First-principles data

CaCsCO3F in P-6m2, keeping the CsPbCO3F lattice
functional: DD-r²SCANH
computed smallest direct gap: 8.270 eV